First-principles data

## chalcopyrite CdGeP<sub>2</sub> (I-42d)
ensemble Monte Carlo (on r²SCAN's valleys corrected by HSE06) results
drop in electron drift velocity from its peak to its value at twice the peak field: 32 %
electron peak velocity v<sub>peak</sub>: 1.665 10⁷ cm/s
electric field to reach 90% of the maximum electron drift velocity: 5.7 kV/cm
Monte Carlo electron mobility along the field: 3800 cm²/(V s)
field E<sub>p</sub> at the maximum of the electron velocity-field characteristic: 8.1 kV/cm
average electron energy at 100 kV/cm: 0.395 eV

## hexagonal LiPt (P-6m2)
the Boltzmann equation for a metal (on r²SCAN's electron-phonon coupling, with PBEsol's spin-orbit correction) results
r2SCAN electron mean free path at 300 K, including any spin-orbit correction: 22.6 nm
intrinsic (phonon-limited) resistivity ρ at 300 K: 5.38 micro-ohm cm
r2SCAN resistivity of a square wire of width 8 nm at 300 K, including any spin-orbit correction: 8.3 micro-ohm cm
electron transport relaxation time τ<sub>tr</sub> at 300 K (Drude model, r2SCAN, incl. any SOC correction): 22.1 fs
resistivity anisotropy ρ<sub>max</sub>/ρ<sub>min</sub> (r2SCAN, with any spin-orbit correction): 3.68
lowest principal value of ρ<sub>e</sub>-ph at 300 K from r2SCAN with any correction for spin-orbit interaction: 4.07 micro-ohm cm

## cubic ordered Ga<sub>0.25</sub>Al<sub>0.75</sub> (Pm-3m)
r²SCAN+rVV10 results
magnetic moment: 0.0 μ_B/atom

## orthorhombic Sr<sub>2</sub>Au<sub>2</sub>Sn (Immm)
r2SCAN results
modulus of rigidity: 23 GPa
elastic modulus (E): 59 GPa

## pyrochlore La<sub>2</sub>Ti<sub>2</sub>O<sub>7</sub> (Fd-3m)
r2SCAN results
electronic dielectric permittivity ε<sub>el</sub> (r2SCAN meta-GGA): 5.59

## orthorhombic In<sub>4</sub>Se<sub>3</sub> (Pnnm)
r²SCAN with independent particles and HSE06's gap results
polarization-dependent absorption edge shift: 0.78 eV
ε<sub>∞</sub> (IPA): 12.32
theoretical maximum solar cell efficiency for a film 500 nm thick: 17.3 %
absorption coefficient at 589 nm: 21.90 per μm

## tetragonal CaCrO<sub>4</sub> (I4<sub>1</sub>/amd)
HSE06+D3 results
formation energy from the elements: -2.2 eV atom⁻¹
lab value: formation enthalpy -1379 kJ/mol (tetragonal)

## Fe2SiSe4 (Pnma)
r2SCAN results
average volume per atom: 21 Å^3/atom